Computed values

At the DFT (PBEsol) level, calcium silicon nitride (CaSiN$_{2}$) (I$\bar{4}$2d) shows an elastic stiffness coefficient c$_{13}$ of 109.4 GPa, an elastic stiffness coefficient c$_{33}$ of 133.4 GPa, an elastic stiffness coefficient c$_{44}$ of 110.4 GPa, a VRH Poisson's ratio of 0.270, an isotropic aggregate V$_{P}$ of 8.561 km/s and a speed of sound (shear waves, polycrystal) of 4.809 km/s.
At the vdW-DF3-opt1 level, the (100) surface of orthorhombic bismuth(III) fluoride (13.0 Å film) (remark: doubtful: it includes the strain energy of another functional's geometry) shows a γ$_{surf}$ of 0.77 J/m².